Calculated properties

At the r2SCAN+D4 level, ordered GeSe0.5S0.5 (space group Pmc21) shows a calculated density of 4.70 g/cm³ and an energy relative to the most stable decomposition products of 23 meV atom⁻¹.
According to r2SCAN+D4, Ta2Nb2C3S2 (space group R-3m) has a calculated density of 8.75 g/cm³, an energy relative to the most stable decomposition products of 20 meV atom⁻¹ and a total DOS at the Fermi energy of 0.14 per eV per atom.
According to DFT-r2SCAN, Sc5Ta2B12 (space group C2/m) has a calculated density of 6.05 g/cm³, an energy relative to the most stable decomposition products of 10 meV atom⁻¹, a cohesive energy of 6.70 eV per atom and a total DOS at the Fermi energy of 0.24 per eV per atom.
At the DFT-r2SCAN level, Tm3Os (space group Pnma) shows a calculated density of 11.56 g/cm³ and a total DOS at the Fermi energy of 0.61 per eV per atom.
According to r2SCAN+U, Nd2CuSbO7 (space group Imma) has a calculated density of 6.87 g/cm³ and an energy relative to the most stable decomposition products of 70 meV atom⁻¹.
According to DFT-r2SCAN, YbTa2O6 (space group Pnma) has a calculated density of 9.46 g/cm³, an energy relative to the most stable decomposition products of -41 meV atom⁻¹ and a cohesive energy of 7.17 eV per atom.
According to DFT-PBEsol, Li13Mg3Pd5Ge5Te3 (space group R3m) has a calculated density of 4.98 g/cm³, an energy relative to the most stable decomposition products of 33 meV atom⁻¹ and a total DOS at the Fermi energy of 0.24 per eV per atom.
At the DFT-PBEsol level, Cu21OTe16 (space group Pm) shows a calculated density of 7.62 g/cm³, an energy relative to the most stable decomposition products of 39 meV atom⁻¹ and a total DOS at the Fermi energy of 0.39 per eV per atom.
According to r2SCAN+rVV10, (NO)(PF6) (space group I213) has a calculated density of 2.80 g/cm³ and a cohesive energy of 3.97 eV per atom.
At the r2SCAN+U level, MnVF4 (space group P2/m) shows a calculated density of 3.85 g/cm³ and an energy relative to the most stable decomposition products of 30 meV atom⁻¹.
According to DFT-r2SCAN, CaPdO3 (space group Cmcm) has a calculated density of 5.76 g/cm³, an energy relative to the most stable decomposition products of 8 meV atom⁻¹ and a cohesive energy of 4.62 eV per atom.
At the DFT-r2SCAN level, tetragonal YOCl (space group P4/nmm) shows a calculated density of 4.59 g/cm³, an energy relative to the most stable decomposition products of 17 meV atom⁻¹ and a cohesive energy of 6.18 eV per atom.